Calculated properties

Calculations on Sn2Se3S (P-1, No. 2) with r2SCAN+rVV10 yield an elastic constant (C11) of 26.7 GPa, an elastic constant (C12) of 14.6 GPa, an elastic constant (C13) of 18.1 GPa, an elastic constant (C22) of 115 GPa, an elastic constant (C23) of 24.9 GPa and an elastic constant (C33) of 100 GPa.